Computed values

Calculations on AcFeO3 (Imma, No. 74) (element: O) with harmonic phonons (r²SCAN, with PBEsol+U's Born charges) yield a lowest Γ-point optical phonon frequency (r2SCAN, negative if imaginary) of 47 cm-1, an ω_max(Γ) (r2SCAN, no LO-TO splitting) of 662 cm-1, a r2SCAN frequency of the softest cell-doubling mode (imaginary shown as negative) of 27 cm-1, a phonon ω_min (r2SCAN, negative if imaginary, else 0) of 0 cm-1, an ω_max (r2SCAN) of 662 cm-1 and an average phonon frequency (r2SCAN) of 285 cm-1.